Computed values

amorphous SiO2 with 4.1 OH/nm², reaction Ru(tmm)(CO)3 → Ru(tmm)(CO)2* + CO (Ru(tmm)(CO)3 = tricarbonyl(trimethylenemethane)ruthenium) at a full inhibitor layer of 2,2,6,6-tetramethyl-3,5-heptanedione (enol) (bound by Hthd + OH* → C11H19O2* + H2O; 1.4 per nm²), less one molecule per cell,, 1.45 nm² cell | optB88-vdW//r2SCAN+rVV10 (remark: not checked against measurements; from a constrained structure, not a true saddle; one patch of a glass that a learned potential made; the constraint may raise the top; the slab has a lower form) | transition-state energy (relative to the separated reactants): 1.28 eV | activation barrier (from the adsorbed state): 2.31 eV | shift of the transition-state energy by the inhibitor (inhibited less uninhibited surface, each at its best site): 0.57 eV
amorphous Al2O3 with 7.2 OH per nm², reaction OH* + PhPO3H2 → C6H6O3P* + H2O (PhPO3H2 = phenylphosphonic acid), 1.11 nm² cell | r2SCAN+rVV10 (remark: this method missed its lab check on barriers; one patch of a glass that a learned potential made; the slab has a lower form) | transition-state energy (relative to the separated reactants): -2.10 eV
amorphous Si3N4 with 4.3 NH2 and 4.3 NH per nm², reaction [C2H3O2]* + MoOF4 → F* + [C2H3O2]MoOF3 at a full inhibitor layer of acetic acid (bound by AcOH + NH2* → C2H3O2* + NH3; 4.3 per nm²), less one molecule per cell,, 1.16 nm² cell | rev-vdW-DF2//r2SCAN+rVV10 (remark: not checked against measurements; from a constrained structure, not a true saddle; its edge-sharing tetrahedra may be unusually reactive; one patch of a glass that a learned potential made; the slab has a lower form) | transition-state energy (relative to the separated reactants): 0.68 eV | activation barrier (from the adsorbed state): 1.74 eV
bare Ru(0001), reaction AlMe2(OiPr) → AlMe(OiPr)* + Me* (AlMe2(OiPr) = isopropoxodimethylaluminium) at a full inhibitor layer of (dimethylamino)trimethylsilane (bound by SiMe3(NMe2) → SiC5H14N* + ½ H2; 1.9 per nm²), 1.57 nm² cell | r2SCAN+rVV10 (remark: not checked against measurements; the inhibitors move aside, over an unknown barrier; the top may be a constrained point on the way into the layer) | transition-state energy (relative to the separated reactants): 0.05 eV
bare W(110) surface, reaction [C6H5N3]* + Mo(CO)6 → [C6H5N3]Mo(CO)5* + CO at a full inhibitor layer of benzotriazole (bound by benzotriazole → C6H5N3*; 2.0 per nm²), 1.48 nm² cell | r2SCAN+rVV10 (remark: not checked against measurements) | transition-state energy (relative to the separated reactants): 0.67 eV | activation barrier (from the adsorbed state): 1.29 eV | reaction energy (from the separated reactants to the adsorbed products): -2.15 eV | reaction energy (from the separated reactants to the separated products): -0.04 eV
amorphous HfO2 with 6.7 OH/nm², reaction Hf(NEtMe)4 → HfC12H32N4(H)* (in which the surface's O-H bond parts, with what it took from the surface in brackets; Hf(NEtMe)4 = tetrakis(ethylmethylamido)hafnium) at a full inhibitor layer of bis(dimethylamino)dimethylsilane (bound by SiMe2(NMe2)2 + H* → SiC4H12N* + C2H7N; 1.7 per nm²), less one molecule per cell,, 1.19 nm² cell | r2SCAN+rVV10 (remark: not checked against measurements; one patch of a glass that a learned potential made) | transition-state energy (relative to the separated reactants): -1.43 eV | shift of the transition-state energy by the inhibitor (inhibited less uninhibited surface, each at its best site): 0.18 eV